Simulation summary

- B2 Ru1 Ti2 (space group P4/mbm, tetragonal): r²SCAN plasma frequency 2.20 eV, rms Fermi velocity 3.47 ×10⁵ m/s, resistivity times mean free path 41.5 ×10⁻¹⁶ Ω m², lowest plasma frequency 1.86 eV, highest plasma frequency 2.74 eV, resistivity times mean free path along best axis 33.8 ×10⁻¹⁶ Ω m²
- Ga5 Sn1 (space group Cmmm, orthorhombic): r²SCAN plasma frequency 10.70 eV, rms Fermi velocity 15.5 ×10⁵ m/s, resistivity times mean free path 6.95 ×10⁻¹⁶ Ω m², lowest plasma frequency 10.45 eV, highest plasma frequency 10.90 eV, resistivity times mean free path along best axis 6.66 ×10⁻¹⁶ Ω m²